monoclinic Al₂HfO₅ in P2/m, #10 | r2SCAN | density: 5.80 g cm⁻³ | signed distance to the hull of all other phases (positive above): 81 meV per atom | E_coh per atom: 6.88 eV atom⁻¹
orthorhombic Hf₃RuSi₃ in Cmcm, #63 | r2SCAN | density: 10.40 g cm⁻³ | signed distance to the hull of all other phases (positive above): 22 meV per atom | E_coh per atom: 6.52 eV atom⁻¹ | N(E_F): 0.52 per eV per atom
orthorhombic Au₂CuAl in Pmm2, #25 | PBEsol | density: 13.43 g cm⁻³ | signed distance to the hull of all other phases (positive above): 25 meV per atom | N(E_F): 0.28 per eV per atom
monoclinic Ba₂BeAlO₃N in C2/m, #12 | r2SCAN+rVV10 | density: 5.39 g cm⁻³ | signed distance to the hull of all other phases (positive above): 41 meV per atom | E_coh per atom: 5.76 eV atom⁻¹
Zn26ZrSe27 in F-43m | r2SCAN+rVV10 | density: 5.29 g cm⁻³ | signed distance to the hull of all other phases (positive above): 50 meV per atom | E_coh per atom: 3.07 eV atom⁻¹
orthorhombic Hf₂N₂Te in Immm, #71 | r2SCAN | density: 8.90 g cm⁻³ | E_coh per atom: 6.56 eV atom⁻¹
tetragonal Ni₂Pt₇ in I4/mmm, #139 | r2SCAN | density: 19.05 g cm⁻³ | signed distance to the hull of all other phases (positive above): 9 meV per atom | E_coh per atom: 5.54 eV atom⁻¹ | N(E_F): 0.82 per eV per atom
NiTe in P4/nmm | PBEsol | density: 7.88 g cm⁻³ | signed distance to the hull of all other phases (positive above): 44 meV per atom | N(E_F): 0.80 per eV per atom; vs expt.: NiTe (NiAs type, P63/mmc): density = 8.5 g/cm³ (X-ray density, X-ray powder diffraction)
tetragonal SnBr₂F₂ in I4/mmm, #139 | rev-vdW-DF2 | density: 3.97 g cm⁻³ | signed distance to the hull of all other phases (positive above): -18 meV per atom
triclinic Pt₃GaSi₅ in P1̄, #2 | r2SCAN | density: 9.12 g cm⁻³ | signed distance to the hull of all other phases (positive above): -1 meV per atom | E_coh per atom: 5.31 eV atom⁻¹ | N(E_F): 0.15 per eV per atom
monoclinic KCuZrTeSe₂ in C2/m, #12 | r2SCAN | density: 4.93 g cm⁻³ | E_coh per atom: 4.15 eV atom⁻¹ | N(E_F): 0.047 per eV per atom
orthorhombic MgNiPt₅Au₃ in Pmm2, #25 | r2SCAN | density: 17.66 g cm⁻³ | signed distance to the hull of all other phases (positive above): 58 meV per atom | E_coh per atom: 4.73 eV atom⁻¹ | N(E_F): 0.72 per eV per atom
tetragonal CaCu₃Ga in I4mm, #107 | PBEsol | density: 6.01 g cm⁻³ | signed distance to the hull of all other phases (positive above): 100 meV per atom | N(E_F): 0.44 per eV per atom
NiAs-type NbS | r2SCAN | density: 6.65 g cm⁻³ | signed distance to the hull of all other phases (positive above): 79 meV per atom | E_coh per atom: 5.77 eV atom⁻¹ | N(E_F): 0.68 per eV per atom
tetragonal Pt₂CuAl in P4/mmm, #123 | r2SCAN | density: 14.51 g cm⁻³ | signed distance to the hull of all other phases (positive above): 12 meV per atom | E_coh per atom: 5.46 eV atom⁻¹ | N(E_F): 0.18 per eV per atom
tetragonal KTbCl₄ in P4/nbm, #125 | r2SCAN+rVV10 | density: 3.68 g cm⁻³ | signed distance to the hull of all other phases (positive above): 124 meV per atom
Ca4PdO5 in I4/m | r2SCAN+rVV10 | density: 4.41 g cm⁻³ | signed distance to the hull of all other phases (positive above): 93 meV per atom | E_coh per atom: 5.44 eV atom⁻¹
hexagonal Hf₅Sn₂B₈ in P6̄m2, #187 | r2SCAN | density: 10.71 g cm⁻³ | signed distance to the hull of all other phases (positive above): 21 meV per atom | E_coh per atom: 6.75 eV atom⁻¹ | N(E_F): 0.13 per eV per atom
trigonal Sc₄Hf₄Hg₃PbB₁₂ in P3m1, #156 | r2SCAN | density: 9.64 g cm⁻³ | signed distance to the hull of all other phases (positive above): 59 meV per atom | E_coh per atom: 5.81 eV atom⁻¹ | N(E_F): 0.33 per eV per atom
orthorhombic Cs₂Ca₂SbAs in Pmma, #51 | r2SCAN+rVV10 | density: 3.80 g cm⁻³ | signed distance to the hull of all other phases (positive above): 5 meV per atom | E_coh per atom: 3.02 eV atom⁻¹
tetragonal CrMoO₄ in I4₁md, #109 | r2SCAN+U | density: 5.53 g cm⁻³
tetragonal In₄SnBi₂Te in P4̄2m, #111 | r2SCAN+rVV10 | density: 6.32 g cm⁻³ | signed distance to the hull of all other phases (positive above): 24 meV per atom | E_coh per atom: 2.81 eV atom⁻¹ | N(E_F): 0.01 per eV per atom
triclinic Cs₉K₃Mn₂W₄O₂₄ in P1, #1 | r2SCAN+U | density: 4.70 g cm⁻³ | signed distance to the hull of all other phases (positive above): 25 meV per atom
tetragonal ordered ZnTe₀.₅Se₀.₅ in I4̄2d, #122 | r2SCAN+rVV10 | density: 5.57 g cm⁻³ | signed distance to the hull of all other phases (positive above): 14 meV per atom | E_coh per atom: 2.81 eV atom⁻¹
monoclinic Ta₂O₅ in C2/m, #12 | r2SCAN+rVV10 | density: 5.84 g cm⁻³ | signed distance to the hull of all other phases (positive above): 110 meV per atom | E_coh per atom: 7.44 eV atom⁻¹; vs expt.: Ta2O5 (phase not stated): cohesive energy = 7.16 eV per atom (atomization enthalpy at 298 K, from measured heats, thermochemical cycle); Ta2O5 (α (tetragonal)): density = 8.37 g/cm³ (296 K)
triclinic K₃CaMg₅Al₃P₈ in P1, #1 | r2SCAN | density: 2.22 g cm⁻³ | signed distance to the hull of all other phases (positive above): 28 meV per atom | E_coh per atom: 3.43 eV atom⁻¹
hexagonal WSe in P6₃/m, #176 | r2SCAN | density: 8.84 g cm⁻³ | signed distance to the hull of all other phases (positive above): 169 meV per atom | E_coh per atom: 5.54 eV atom⁻¹ | N(E_F): 0.46 per eV per atom
tetragonal Ti₄Nb₂Re₄Hg₃ in I4/mmm, #139 | r2SCAN | density: 12.97 g cm⁻³ | E_coh per atom: 5.14 eV atom⁻¹ | N(E_F): 0.441 per eV per atom
marcasite LiO2 in Pnnm | r2SCAN+rVV10 | density: 2.46 g cm⁻³ | signed distance to the hull of all other phases (positive above): 30 meV per atom | E_coh per atom: 3.48 eV atom⁻¹
GaZr2AsSeS in P-4m2 | r2SCAN | density: 6.52 g cm⁻³ | signed distance to the hull of all other phases (positive above): 2 meV per atom | E_coh per atom: 5.07 eV atom⁻¹ | N(E_F): 0.13 per eV per atom
trigonal Zr₅HgCdPbB₈ in P3m1, #156 | r2SCAN | density: 8.12 g cm⁻³ | signed distance to the hull of all other phases (positive above): 42 meV per atom | E_coh per atom: 5.95 eV atom⁻¹ | N(E_F): 0.21 per eV per atom
rhombohedral MgTe in R3̄, #148 | r2SCAN+rVV10 | density: 3.36 g cm⁻³ | signed distance to the hull of all other phases (positive above): 95 meV per atom | E_coh per atom: 3.09 eV atom⁻¹; vs expt.: MgTe (phase not stated): density = 3.86 g/cm³ (hexagonal), cohesive energy = 571 kJ/mol, or 2.96 eV per atom (heats of formation)